DFT results

According to PBEsol, CsMnBiCl6 (cesium manganese bismuth chloride) (space group P312, no. 149) (remark: without LO-TO splitting) has an ω_max(Γ) of 251 cm-1.
In experiments on unstrained CdSe (hexagonal, P63mc), the band gap is 1.8 eV. According to PBEsol+D3(BJ), wurtzite CdSe (space group P63mc) (+6.75% shear strain between [11-20] and [0001]) has a computed energy band gap of 0.66 eV.
According to r²SCAN, Mg3VIr4 (space group R-3m) (remark: doubtful) has an enthalpy of formation of -0.52 eV/atom.
According to r²SCAN, Zr2Ti3Ge4 (zirconium titanium germanide) (space group P21/c, no. 14) (at 8 GPa) has a longest center-to-vertex distance in the Ti coordination polyhedron of 3.208 Å and a volume strain ε_V of -4.958 %.
At the SG4 level, intermetallic La2Cu2Au3 (space group C2/m, no. 12) (at 1 GPa) shows an average volume per atom of 19.9 Å3/atom.
At the LDA level, Zn6SSe2Te3 (space group Pm, no. 6) (remark: doubtful: it includes the strain energy of another functional's geometry) shows an enthalpy of formation of -0.56 eV/atom.
According to SevenNet-l3i5 (machine-learned potential), NaLaSi2O6 (space group P4/mmm, no. 123) has a single-crystal elastic constant C44 of 148.9 GPa, a Poisson's ratio (Hill) of 0.273, a v_L (polycrystal) of 7.450 km s⁻¹, an aggregate shear-wave velocity V_S of 4.165 km s⁻¹ and a Debye temperature from elastic wave velocities of 644.5 K.
According to HSE06, Pb5Se6 (space group C2/m) (on the lattice of Sn5Se6) has a computed energy band gap of 0.00 eV.
At the HSE06 level, MgMnF6 (magnesium manganese fluoride) (space group P312, no. 149) shows a computed energy band gap of 4.95 eV.
According to mBEEF, intermetallic HfFeCd4 (space group F-43m, no. 216) (remark: not the ground state) has an enthalpy of formation of 0.33 eV/atom.
At the PBEsol level, X2 phase Y2SiO5 (-1% biaxial strain in the (001) plane) shows an E_strained − E_unstrained of 2.046 meV per atom and a mean in-plane stress σ_∥ (positive = tensile) of -2.206 GPa.
At the PET-OMat-S (machine-learned potential) level, Co2Hf3Si4 (cobalt hafnium silicide) (space group C2/m, no. 12) shows an enthalpy of formation of -0.76 eV/atom.